Compound  System  Method  Remark  Result
single Ir atom on freestanding monolayer h-BN with one N vacancy  -  r²SCAN+rVV10  not checked against measurements; leaving the opening costs more  activation energy for passing through the sheet from above, starting from the landing site 4.12 eV; energy barrier for penetration through the sheet from below, measured from the landing site 4.12 eV
2,2,6,6-tetramethyl-3,5-heptanedione (enol) adsorbed on TiN(111), with a full layer of O in the places of the next N, and H on one O in three  coverage 0.62 per nm², intact  r²SCAN+rVV10  an idealized termination  adsorbate net charge from Bader analysis 0.02 e; work function shift upon adsorption -0.33 eV
isolated system of one neutral aluminum atom and one neutral argon atom  lowest-lying state found, measured from the free-atom dissociation limit  scalar-relativistic r²SCAN  not checked against measurements  interatomic potential at 0.125 Å 11706.8 eV; interatomic potential at 0.15 Å 8557.4 eV; interatomic potential at 0.2 Å 4955.9 eV; interatomic potential at 0.25 Å 3116.3 eV; interatomic potential at 0.3 Å 2107.6 eV; interatomic potential at 0.35 Å 1519.7 eV
Co_6 adsorbed on pristine β-Mo2N(001)  most stable configuration found, no reaction with the surface  r²SCAN+rVV10  this method missed its lab check; the slab's magnetism may be an artefact; a cluster changed between flat and heaped in this method; the flat form isn't level  Eb = [n E_adatom/slab − E_cluster/slab − (n − 1) E_slab]/n 0.29 eV; cluster binding energy per atom with respect to atoms in vacuum (> 0 if bound) 4.05 eV